DFT results

The C$_\text{O}$-Ba$_\text{Hf}$ complex in monoclinic HfO$_2$ (No. 14) (charge +2, on the O site with 3 Hf at 2.04 to 2.14 Å) was studied in r2SCAN (remark: such values missed their lab check), where its O 1s initial-state CLS (binding-energy scale, perfect-crystal reference) of one atom at a distance of 2.9 Å from the defect centre equals 3.12 eV, its O 1s initial-state CLS (binding-energy scale, perfect-crystal reference) of one atom at a distance of 3.0 Å from the defect centre equals -0.12 eV, its O 1s initial-state CLS (binding-energy scale, perfect-crystal reference) of one atom at a distance of 3.4 Å from the defect centre equals 0.73 eV, its O 1s initial-state CLS (binding-energy scale, perfect-crystal reference) of one atom at a distance of 3.5 Å from the defect centre equals -0.39 eV, its O 1s initial-state CLS (binding-energy scale, perfect-crystal reference) of one atom at a distance of 3.6 Å from the defect centre equals 0.59 eV and its O 1s initial-state CLS (binding-energy scale, perfect-crystal reference) of one atom at a distance of 4.0 Å from the defect centre equals 0.76 eV. The Sc$_\text{Zr}$-Cl$_\text{O}$ complex in m-ZrO$_2$ (charge +2, on the O site with 3 Zr at 2.05 to 2.16 Å) was studied in r2SCAN (remark: such values missed their lab check), where its O 1s initial-state CLS (binding-energy scale, perfect-crystal reference) of one atom at a distance of 1.9 Å from the defect centre equals 2.63 eV, its O 1s initial-state CLS (binding-energy scale, perfect-crystal reference) of one atom at a distance of 2.3 Å from the defect centre equals 0.41 eV, its O 1s initial-state CLS (binding-energy scale, perfect-crystal reference) of one atom at a distance of 2.4 Å from the defect centre equals 0.13 eV, its O 1s initial-state CLS (binding-energy scale, perfect-crystal reference) of one atom at a distance of 2.8 Å from the defect centre equals 0.92 eV, its O 1s initial-state CLS (binding-energy scale, perfect-crystal reference) of one atom at a distance of 2.9 Å from the defect centre equals 0.32 eV and its O 1s initial-state CLS (binding-energy scale, perfect-crystal reference) of one atom at a distance of 3.0 Å from the defect centre equals 0.30 eV.